Density, by material and method

hessite (Ag2Te): measured: 8.4 g/cm³ (hessite); 8.405 g/cm³ (hessite, X-ray density); 8.32 g/cm³ | calculated: r2SCANh 8.23 g/cm³; HSE06 8.13 g/cm³; PBEsol 8.71 g/cm³; PBE 8.1 g/cm³; r2SCAN 8.242 g/cm³
andalusite (Al2SiO5): measured: 3.2 g/cm³ (andalusite, 293 K); 3.15 g/cm³ (andalusite, printed as specific gravity); 3.16 g/cm³ (andalusite, printed as specific gravity) | calculated: HSE06 3.15 g/cm³; r2SCAN 3.15 g/cm³; PBE 3.05 g/cm³; PBEsol 3.122 g/cm³; r2SCAN+rVV10 3.17 g/cm³
ilmenite FeTiO3 (R-3): measured: 4.75 g/cm³ (ilmenite) | calculated: HSE06 4.8 g/cm³; PBE 4.79 g/cm³; PBEsol 4.981 g/cm³; r2SCAN+rVV10 4.95 g/cm³; r2SCAN 4.91 g/cm³
RbSnS4 (P21/c): measured: 3.29 g/cm³ (α, monoclinic, calculated from X-ray cell) | calculated: r2SCAN+rVV10 3.29 g/cm³
rhombohedral GeSb2Te4: measured: 6.467 g/cm³ (stable, layered, calculated from lattice parameters) | calculated: vdW-DF3-opt2 6.34 g/cm³; PBE 6.453 g/cm³; r2SCAN 6.12 g/cm³; r2SCAN+U+rVV10 6.33 g/cm³; rev-vdW-DF2 6.307 g/cm³
CuAlO2 (R-3m): measured: 5.104 g/cm³ (rhombohedral, X-ray) | calculated: PBEsol 5.518 g/cm³; r2SCAN 5.51 g/cm³
h-ErMnO3: measured: 7.2 g/cm³ (hexagonal, pycnometry); 7.282 g/cm³ (hexagonal, X-ray diffraction) | calculated: r2SCAN+U 7.39 g/cm³
cubic double perovskite Sr2MnWO6: measured: 6.59 g/cm³ (cubic, (NH4)3FeF6 type, calculated from lattice constant) | calculated: r2SCAN+U 6.48 g/cm³; r2SCAN 6.494 g/cm³; HSE06 6.511 g/cm³
CuS2 (Pa-3): measured: 4.24 g/cm³ (pyrite type) | calculated: LDA 4.683 g/cm³; r2SCAN 4.38 g/cm³; PBE 4.298 g/cm³; r2SCAN+rVV10 4.44 g/cm³; PBEsol 4.556 g/cm³
Al8C3N4 (R-3m): measured: 3.05 g/cm³ | calculated: r2SCAN 3.1 g/cm³; HSE06 3.11 g/cm³; PBEsol 3.087 g/cm³; PBE 3.04 g/cm³; r2SCAN+rVV10 3.11 g/cm³
SrCu2GeSe4 (Ama2): measured: 5.279 g/cm³ (orthorhombic, single crystal, from X-ray cell) | calculated: r2SCAN+rVV10 5.34 g/cm³; HSE06 5.18 g/cm³; r2SCAN 5.24 g/cm³; HSEsol 5.4 g/cm³; r2SCANh 5.25 g/cm³
AlSi2ON3 (P63/m): measured: 3.123 g/cm³ (β, calculated from lattice parameters); 3.112 g/cm³ (β, calculated from lattice parameters) | calculated: r2SCAN 3.13 g/cm³; HSEsol 3.17 g/cm³
D023 ZrAl3 (I4/mmm): measured: 4.1 g/cm³ (tetragonal); 4.098 g/cm³ (X-ray density) | calculated: PBEsol 4.191 g/cm³; r2SCAN 4.155 g/cm³; PBE 4.092 g/cm³
Sn2OF2 (C2/m): measured: 5.11 g/cm³ (single crystal, measured density) | calculated: HSEsol 5.31 g/cm³; HSE06+D3 5.35 g/cm³; r2SCAN 5.11 g/cm³; HSE06 4.8 g/cm³; rev-vdW-DF2 5.183 g/cm³
joséite-B (Bi4Te2S): measured: 8.44 g/cm³ (joséite-B); 8.3 g/cm³ (joseite B, natural mineral) | calculated: optB86b-vdW 8.2 g/cm³; vdW-DF-cx 8.39 g/cm³; LDA 8.69 g/cm³; PBE 7.88 g/cm³; rev-vdW-DF2 8.15 g/cm³
alpha-WB (I41/amd): measured: 16 g/cm³ (tetragonal, X-ray density); 15.74 g/cm³ (δ, tetragonal); 15.2 g/cm³ (298 K); 15730 kg/m³, or 15.73 g/cm³ (tetragonal) | calculated: PBE 15.42 g/cm³; LDA 16.03 g/cm³; r2SCAN 15.63 g/cm³; PBEsol 15.76 g/cm³; revTPSS 15.78 g/cm³